Computed values

DFT-r2SCAN run on orthorhombic Al2NbTi (Cmmm, orthorhombic) finished: average formation energy E_f for a vacancy set = 2.11 eV
RPBE against the same mixture relaxed again run on cubic In4Pd25Mo3 (Fm-3m, cubic), compare: mixture finished: E_RPBE(compound) − E_RPBE(competing-phase mixture) = 41 meV/atom